Computed values

With r2SCAN, we obtain for an O atom (of a hydroxyl; neighbours In at 2.18 Å (which has 4 O), In at 2.23 Å (6 O), In at 2.32 Å (7 O); H at 0.980 Å; 0.98 Å from the defect) at interstitial H (charge -1; as a hydroxyl; nearest metals In at 2.6 Å, In at 2.8 Å, In at 2.8 Å, In at 2.8 Å and Ga at 2.8 Å) in amorphous ternary oxide containing indium and gallium in a mole ratio of 2 to 1 (remark: not checked against measurements; a learned potential made the glass; metals trap two of the electrons, and in HSE06 such forms are almost never as stable as charge +1; includes a lasting rearrangement of the glass; without the cell's charged background, about 0.2 eV higher per unit of positive charge; with the core hole its sign may differ) an O 1s binding energy shift without final-state effects, relative to the O average in the defect-free film of 0.04 eV and an O 1s binding energy shift in the initial-state approximation, relative to the same atom without the defect of 0.57 eV. With r2SCAN, we obtain for an O atom (bonded to 3 In and 1 Zn; 3.31 Å from the defect) at an O vacancy with one H 2.5 Å away (charge -1; as H on metal; the missing O was bonded to 1 In and 3 Zn; the metals nearest to the vacant site are Zn at 1.5 Å, Zn at 1.7 Å, In at 2.1 Å, Zn at 2.1 Å and Zn at 3.1 Å) in amorphous ternary oxide containing indium and zinc in a mole ratio of 1 to 3 (remark: not checked against measurements; a learned potential made the glass; it may ionize in a larger cell; metals trap two of the electrons, and in HSE06 such forms are almost never as stable as charge +1; without the cell's charged background, about 0.2 eV higher per unit of positive charge; with the core hole its sign may differ) an O 1s binding energy shift without final-state effects, relative to the O average in the defect-free film of 0.12 eV and an O 1s binding energy shift in the initial-state approximation, relative to the same atom without the defect of -0.02 eV. With r2SCAN, we obtain for an O atom (bonded to 2 In and 1 Ga; 3.99 Å from the defect) at interstitial H (charge -1; as H on metal; nearest metals Ga at 1.5 Å, In at 2.3 Å, Ga at 2.3 Å, Ga at 3.5 Å and Ga at 3.5 Å) in amorphous ternary oxide containing indium and gallium in a mole ratio of 1 to 5 (remark: not checked against measurements; a learned potential made the glass; usually not the lowest form at this charge; includes a lasting rearrangement of the glass; without the cell's charged background, about 0.2 eV higher per unit of positive charge; with the core hole its sign may differ) an O 1s binding energy shift without final-state effects, relative to the O average in the defect-free film of -0.33 eV and an O 1s binding energy shift in the initial-state approximation, relative to the same atom without the defect of -0.04 eV. Calculations on an O atom (bonded to 2 In and 1 Zn; 3.62 Å from the defect) at an O vacancy (charge 0; the missing O was bonded to 1 In and 3 Zn; nearest metals Zn at 1.5 Å, Zn at 2.0 Å, Zn at 2.4 Å, In at 2.5 Å and Zn at 3.1 Å) in amorphous In-Zn oxide (In:Zn = 1:5) with r2SCAN (remark: not checked against measurements; a learned potential made the glass; with the core hole its sign may differ) yield an O 1s binding energy shift without final-state effects, relative to the O average in the defect-free film of -0.15 eV and an O 1s binding energy shift in the initial-state approximation, relative to the same atom without the defect of 0.14 eV. With r2SCAN, we obtain for an O atom (bonded to 2 In and 2 Zn; 3.35 Å from the defect) at interstitial H (charge -1; as a hydroxyl; nearest metals Zn at 2.3 Å, Zn at 2.3 Å, Zn at 2.6 Å, Zn at 2.7 Å and In at 2.8 Å) in amorphous InGaZnO_x (In/Ga/Zn molar ratio 1/3/6) (remark: not checked against measurements; a learned potential made the glass; metals trap two of the electrons, and in HSE06 such forms are almost never as stable as charge +1; without the cell's charged background, about 0.2 eV higher per unit of positive charge; with the core hole its sign may differ) an O 1s binding energy shift without final-state effects, relative to the O average in the defect-free film of -0.21 eV and an O 1s binding energy shift in the initial-state approximation, relative to the same atom without the defect of -0.13 eV. Calculations on an O atom (bonded to 3 In; 1.97 Å from the defect) at interstitial H (charge +1; as a hydroxyl; nearest metals In at 2.5 Å, In at 2.7 Å, In at 2.9 Å, In at 3.2 Å and In at 3.3 Å) in amorphous ternary oxide containing indium and gallium in a mole ratio of 3 to 1 with r2SCAN (remark: not checked against measurements; a learned potential made the glass; without the cell's charged background, about 0.2 eV higher per unit of positive charge; with the core hole its sign may differ) yield an O 1s binding energy shift without final-state effects, relative to the O average in the defect-free film of 0.20 eV and an O 1s binding energy shift in the initial-state approximation, relative to the same atom without the defect of 0.07 eV. With r2SCAN, we obtain for an O atom (neighbours Ga at 1.88 Å (which has 4 O), In at 2.20 Å (5 O), In at 2.22 Å (6 O), In at 2.32 Å (6 O)) in amorphous InGaZnO_x (In/Ga/Zn molar ratio 4/1/1) (defect-free, quenched sample 7) (remark: not checked against measurements; a learned potential made the glass) an O 1s binding energy shift without final-state effects, relative to the O average in the defect-free film of 0.33 eV. With r2SCAN, we obtain for an O atom (bonded to 2 In and 1 Ga; 2.52 Å from the defect) at an O vacancy (charge +2; the missing O was bonded to 2 In and 2 Ga; nearest metals Ga at 2.1 Å, In at 2.3 Å, Ga at 2.4 Å, In at 2.7 Å and Ga at 3.3 Å) in amorphous InGaZnO_x (In/Ga/Zn molar ratio 2/3/1) (remark: not checked against measurements; a learned potential made the glass; without the cell's charged background, about 0.2 eV higher per unit of positive charge; with the core hole its sign may differ) an O 1s binding energy shift without final-state effects, relative to the O average in the defect-free film of 0.21 eV and an O 1s binding energy shift in the initial-state approximation, relative to the same atom without the defect of 0.59 eV.